We ran rev-vdW-DF2 on CH₂C(O)CHCC(ads) → CCCHCO(ads) + CH₂(ads) on CoSi₂(111) with Si termination (remark: not checked against measurements) and found that its reaction energy with each species adsorbed separately is 0.81 eV. We ran RPBE//rev-vdW-DF2 on the reaction Mo(C6H6)(CO)3* + O* → Mo(CO)3* + cyclo[CH(O)CHCHCHCHCH]* on Mo(110) (remark: this method puts whole depositions too far uphill) and found that its reaction energy with each species adsorbed separately is 1.48 eV. When the reaction SiMe2(NMe2)2 → SiMe2(NMe2)* + NMe2* (SiMe2(NMe2)2 = bis(dimethylamino)dimethylsilane) on amorphous WO₃ slab with a surface OH density of 4.1 per nm², modeling the native oxide on tungsten (1.46 nm² cell) is calculated with r2SCAN+rVV10 (remark: not checked against measurements; one patch of a glass that a learned potential made), the adsorbed-product state energy with respect to the isolated reactants is -1.65 eV. We ran r2SCAN+rVV10//rev-vdW-DF2 on the reaction H2* → 2 H* on Ru(0001) precovered with 13.8 H per nm² (1.02 nm² cell) (remark: not checked against measurements) and found that its reaction energy with each species adsorbed separately is -0.80 eV. We ran r2SCAN+rVV10//rev-vdW-DF2 on cyclo[CCHCHCHCH]_ads → cyclo[CCCHCHCH]_ads + H_ads at the Al/Ir-terminated IrAl(110) surface (remark: not checked against measurements) and found that its reaction energy with each species adsorbed separately is -0.44 eV. We ran rev-vdW-DF2 on the reaction Ta((CH3)3CNH)(NH)* → Ta((CH3)3CNH2)N* on N-terminated ε-TaN(10-11) (remark: this method puts whole depositions too far uphill) and found that its reaction energy with each species adsorbed separately is 0.44 eV. When the reaction Si-H + NH3 → Si-NH2 + H2 of one molecule with one Si-H bond in hydrogenated amorphous silicon carbide (SiC:H) with 42% H (modelled as Si40C44H60) (at one 1.48 Å bond picked as typical, with the attacked Si bonded to 1 H, 1 C and 2 Si, and the leaving H to 1 Si) is calculated with r2SCAN+rVV10 (remark: this method missed its lab check on reaction energies; the glass is a bond-switching model), the ΔE_r (free gas + empty glass → reacted glass + free gaseous byproduct, < 0 if favorable) is 0.28 eV. We ran HSE06-D3(BJ)//r2SCAN+rVV10 on the reaction MoO2Cl2 → MoO2Cl* + Cl* (opening one of the surface's Si-Si bonds) on silicon (100) surface, 2×1 dimer reconstruction, with one hydrogen atom on each dimer atom (1.18 nm² cell) (remark: not checked against measurements; other bonds change too) and found that its adsorbed-product state energy with respect to the isolated reactants is -0.30 eV. We ran rev-vdW-DF2 on r2SCAN+rVV10 geometries on the reaction Si-O + H2O → Si-OH + H-O of one molecule with one Si-O bond in reduced-density amorphous SiO₂ (at one 1.63 Å bond picked as typical, with the attacked Si bonded to 4 O, and the leaving O to 2 Si at an angle of 127° to the bond) (remark: the same calculation in r2SCAN+rVV10 missed its lab check on reaction energies; the glass is a bond-switching model; other bonds change too) and found that its energy of reaction from the separated gas molecule and glass, negative when energetically favored is 0.50 eV. When the reaction SiClF* → SiF* + Cl* on Si-terminated Mo5Si3(110) is calculated with optB88-vdW//rev-vdW-DF2 (remark: not checked against measurements), the reaction energy with each species adsorbed separately is -0.21 eV. We ran RPBE//rev-vdW-DF2 on the reaction SiCl* + H* → HCl* + Si* on Si-terminated TaSi2(10-12) (remark: not checked against measurements) and found that its reaction energy with each species adsorbed separately is 1.15 eV. When the reaction C5H7O2* + H2 → Hacac + H* at a full inhibitor layer of acetylacetone (enol) (bound by Hacac + NH2* → C5H7O2* + NH3; 3.4 per nm²) on amorphous Si₃N₄ with 4.3×10¹⁴ cm⁻² NH₂ and 4.3×10¹⁴ cm⁻² NH (1.16 nm² cell) is calculated with ωB97M-V//r2SCAN+rVV10 (remark: r2SCAN+rVV10 missed its lab check on layers' densities and losses; its edge-sharing tetrahedra may be unusually reactive; one patch of a glass that a learned potential made; the slab has a lower form), the adsorbed-product state energy with respect to the isolated reactants is 0.31 eV, the reaction energy from the separated reactants to the separated products is 1.10 eV and the ΔE_des (gaseous product) is 0.78 eV. When the surface reaction CH₂F₂_ads → CHF₂_ads + H_ads on single-crystal Rh(111) is calculated with RPBE//rev-vdW-DF2 (remark: not checked against measurements), the reaction energy with each species adsorbed separately is 0.07 eV. We ran r2SCAN+rVV10//rev-vdW-DF2 on the reaction cyclo[C(CH3)(NCH3)N(CH3)Si]* → SiN(C(CH3)(NCH3))(CH3)* on Ir(111) (remark: not checked against measurements) and found that its reaction energy with each species adsorbed separately is -0.17 eV. When CH₃CCH* ⟶ CH₂CCH* + H* at the Si-terminated (011) facet of PtSi (lattice constants b < a < c) is calculated with optB88-vdW//rev-vdW-DF2 (remark: not checked against measurements), the reaction energy with each species adsorbed separately is 0.40 eV. When the reaction SiMe2(tBu)(NMe2) → SiMe2(tBu)* + NMe2* (SiMe2(tBu)(NMe2) = (tert-butyl)(dimethylamino)dimethylsilane) on TiN(100) (clean surface) (1.16 nm² cell) is calculated with rev-vdW-DF2//r2SCAN+rVV10 (remark: not checked against measurements), the adsorbed-product state energy with respect to the isolated reactants is -0.23 eV. We ran rev-vdW-DF2 on the reaction Ru(PF3)4* → Ru(PF3)3* + PF3* on Al-terminated RuAl(100) (remark: this method puts whole depositions too far uphill; an adsorbate has partly split) and found that its reaction energy with each species adsorbed separately is -2.14 eV. When the reaction Mo((CH3)3CN)* → MoN* + CH3C(CH3)CH3* on Mo/N-terminated β-Mo2N(001) is calculated with r2SCAN+rVV10//rev-vdW-DF2 (remark: this method puts whole depositions too far uphill; the program warned about an electronic state), the reaction energy with each species adsorbed separately is -0.06 eV. When the ligand transfer O* + SF4 → O-SF3* + F*, which hands F to a top Hf atom (originally bonded to 6 O) on bare (-111) surface of monoclinic HfO₂ (1.31 nm² cell) is calculated with r2SCAN+rVV10 (remark: not checked against measurements), the energy of the product relative to the separated reactants is -1.92 eV and the product energy relative to the isolated reactants, at the most favourable site found is -2.00 eV. When the reaction cyclo[CH(SiCl3)CHCHCHCH]* → (Cp)* + SiCl3* on Si-terminated tetragonal MoSi2(112) is calculated with RPBE//rev-vdW-DF2 (remark: not checked against measurements; the surface itself rearranges), the reaction energy with each species adsorbed separately is -0.16 eV. When the reaction 2 NH* → NH2* + N* on Hf/N-terminated HfN(100) is calculated with r2SCAN+rVV10//rev-vdW-DF2 (remark: not checked against measurements; the program warned about an electronic state), the reaction energy with each species adsorbed separately is 0.36 eV. When the dissociation step *Ni(CH₂CHCH₂)₂ → *Ni(CH₂CHCH₂) + *CH₂CHCH₂ on the (111) facet of Ni is calculated with optB88-vdW//rev-vdW-DF2 (remark: this method puts whole depositions too far uphill), the reaction energy with each species adsorbed separately is -0.21 eV. We ran RPBE//r2SCAN+rVV10 on the ligand transfer F* + SiCl2(CH3)2 → Cl* + SiFCl(CH3)2, which hands Cl to a top Al atom (originally bonded to 5 F) on α-AlF3(01-12) at its fivefold site (1.92 nm² cell) (remark: not checked against measurements; the ligand ends on another atom) and found that its reaction energy from the separated reactants to the separated products is 0.01 eV and its energy to desorb the gaseous product is -0.42 eV. When the decomposition of the BO adsorbate to B and O adatoms on silicon-terminated tetragonal WSi₂(112) is calculated with optB88-vdW//rev-vdW-DF2 (remark: not checked against measurements; an adsorbed atom has sunk below the surface; the surface itself rearranges), the reaction energy with each species adsorbed separately is 0.28 eV. We ran rev-vdW-DF2//r2SCAN+rVV10 on the reaction [C4H7O2]* + MoO2Cl2 → Cl* + [C4H7O2]MoO2Cl* at a full inhibitor layer of butanoic acid (bound by nPrCOOH + OH* → C4H7O2* + H2O; 4.5 per nm²) on amorphous Al₂O₃ surface with an OH density of 7.2 nm⁻² (1.11 nm² cell) (remark: not checked against measurements; in the adsorbed product the ligand only bridges to the surface; one patch of a glass that a learned potential made; the slab has a lower form) and found that its adsorbed-product state energy with respect to the isolated reactants is 0.64 eV. We ran rev-vdW-DF2 on SiBr₂_ads → SiBr_ads + Br_ads on silicon-terminated Mo₃Si(110) (remark: not checked against measurements) and found that its reaction energy with each species adsorbed separately is -0.09 eV. When the reaction Ti(cyclo[CCHCHCHCH])(Cp)* → Ti(Cp)* + cyclo[CCHCHCHCH]* on Al-terminated Al3Ti(110) is calculated with RPBE//rev-vdW-DF2 (remark: this method puts whole depositions too far uphill), the reaction energy with each species adsorbed separately is 0.13 eV. When the reaction HCOOH* → COOH* + H* on Cu(111) is calculated with rev-vdW-DF2 (remark: not checked against measurements), the reaction energy with each species adsorbed separately is 0.39 eV. We ran r2SCAN+rVV10//rev-vdW-DF2 on the loss of one I atom from adsorbed AlHI₂ to the Al/Rh-terminated RhAl(110) surface, leaving AlHI* and I* (remark: this method puts whole depositions too far uphill; a bond is so stretched that an adsorbate may be little more than its pieces) and found that its reaction energy with each species adsorbed separately is -0.52 eV.